Q: What does LC-ωPBE-D3(BJ)/SMD//B3LYP-D4 give for the cleavage by aqueous HF of the Ti–N bond in a Ti(OH)3-NH2 cluster modeling the oxidized surface of titanium nitride (3 additional explicit water molecules, 1 M etchant, pathway in which the metal first binds the incoming group) (remark: this method missed its lab check; the metal has fewer neighbors than in many solids, so may react far more easily than its film; the metal may hold too few waters; ωB97M-V's barriers on metals are below measured ones)?
A: The Gibbs energy barrier at 25 °C (largest rise from the reactants or any minimum reached first) is 36.3 kJ/mol and the log10 of the Eyring rate per bond in s⁻¹ (25 °C, 1 mol/L of etchant) is 6.4.

Task: estimate the LC-ωPBE-D3(BJ)/SMD//B3LYP-D4 result for the aqueous cleavage of the Si-F bond of Si(OSiH3)2(OH)-F (a cluster model of fluorinated SiO2) by OH⁻ (1 M etchant, 3 more waters treated explicitly, associative channel) (remark: this method missed its lab check).
Answer: Gibbs energy barrier at 25 °C (largest rise from the reactants or any minimum reached first) 64.9 kJ/mol and log10 of the Eyring rate per bond in s⁻¹ (25 °C, 1 mol/L of etchant) 1.4

Q: What does ωB97M-V/SMD//B3LYP-D4 give for the oxidation of the Si–Si bond in the silicon cluster model SiH2(OH)–SiH2OH by aqueous peracetic acid (1 M etchant plus 3 more explicit water molecules, one-step oxidation channel, not the lowest channel identified) (remark: this method missed its lab check)?
A: The Gibbs energy barrier at 25 °C (largest rise from the reactants or any minimum reached first) is 76.0 kJ/mol.

Q: What does ωB97M-V/C-PCM//B3LYP-D4 give for the aqueous oxidation of the Ge-H bond of Ge(GeH3)2F-H (a cluster model of germanium) by HO2⁻ (3 further explicit waters, etchant at 1 mol/L, multistep oxidation) (remark: this method missed its lab check; probably too high, as this functional overestimates saddles with a long O-O bond; ωB97M-V's barriers for Ge and SiGe are far above those from measured etch rates)?
A: The Gibbs energy barrier at 25 °C (largest rise from the reactants or any minimum reached first) is 123.3 kJ/mol and the log10 of the Eyring rate per bond in s⁻¹ (25 °C, 1 mol/L of etchant) is -8.8.

Task: estimate the ωB97M-V/C-PCM//B3LYP-D4 result for Ge–H bond scission by OH⁻(aq) in the SiGe model cluster Ge(SiH3)3–H (direct reaction in 1 M etchant without forming an adduct, 3 extra explicit solvent waters) (remark: this method missed its lab check; ωB97M-V's barriers for Ge and SiGe are far above those from measured etch rates).
Answer: Gibbs energy barrier at 25 °C (largest rise from the reactants or any minimum reached first) 128.5 kJ/mol and log10 of the Eyring rate per bond in s⁻¹ (25 °C, 1 mol/L of etchant) -9.7

Q: What does r²SCAN-D4/SMD//B3LYP-D4 give for the aqueous cleavage of the Ge-Si bond of GeH2(SiH3)-SiH3 (a cluster model of SiGe) by water (3 further explicit waters, in pure water, an alternative to the lowest path found, direct path with no adduct) (remark: this method missed its lab check; ωB97M-V's barriers for Ge and SiGe are far above those from measured etch rates)?
A: The Gibbs energy barrier at 25 °C (largest rise from the reactants or any minimum reached first) is 184.7 kJ/mol.

Q: What does PBE0-D3(BJ)/SMD//B3LYP-D4 give for water attack on Si(SiH3)(SnH3)(OH)–H (molecular model of SiGeSn) with Si–H bond scission in the aqueous phase (associative mechanism in pure water, 3 extra explicit H2O, alternative to the lowest-energy path found) (remark: this method missed its lab check; a structure keeps a stray imaginary mode)?
A: The Gibbs energy barrier at 25 °C (largest rise from the reactants or any minimum reached first) is 101.6 kJ/mol.

Q: What does r²SCAN-D4/SMD//B3LYP-D4 give for the aqueous cleavage of the Si-C bond of Si(CH3)3-CH3 (a cluster model of a low-k organosilicate) by HF (3 further explicit waters, etchant at 1 mol/L, direct path with no adduct) (remark: this method missed its lab check)?
A: The Gibbs energy barrier at 25 °C (largest rise from the reactants or any minimum reached first) is 150.5 kJ/mol and the log10 of the Eyring rate per bond in s⁻¹ (25 °C, 1 mol/L of etchant) is -13.6.